Computed values

Rh_In in bixbyite In2O3 (charge +2, spin 1, on the In site with 6 O at a mean 2.18 Å, about Ci symmetry, nucleus: In with 6 O at 2.10 to 2.27 Å, 3.87 Å from the atom with the most spin, mean of 2 alike) was studied in DD-PBE0 on HSE06 geometries (remark: the isotropic part lacks core polarization), where its isotropic ¹¹⁵In hyperfine coupling a equals -20.6 MHz and its axial ¹¹⁵In hyperfine coupling b (A∥ = a + 2b) equals 1.15 MHz. Within DD-PBE0 on HSE06 geometries, In on P's site in zinc-blende InP [F-43m] (charge 0, spin 1, about C3v symmetry, nucleus: In with 3 P at 2.56 to 2.57 Å and 1 In at 2.65 Å, 2.65 Å from the atom with the most spin) (remark: the isotropic part lacks core polarization) is found to have an isotropic ¹¹⁵In hyperfine coupling a of -106 MHz and an axial ¹¹⁵In hyperfine coupling b (A∥ = a + 2b) of -1.05 MHz. N on O's site next to a vacancy of In in InGaZnO4 [P2/m] (Ga and Zn ordered in rows, charge +1, spin 1/2, on the In site with 6 O at a mean 2.19 Å and the O site with 1 Ga and 3 In at a mean 2.15 Å, about C1 symmetry, nucleus: In with 6 O at 2.13 to 2.42 Å, 2.84 Å from the atom with the most spin) was studied in r²SCAN on HSE06 geometries (remark: the isotropic part lacks core polarization), where its isotropic ¹¹⁵In hyperfine coupling a equals 19.3 MHz and its axial ¹¹⁵In hyperfine coupling b (A∥ = a + 2b) equals 2.04 MHz.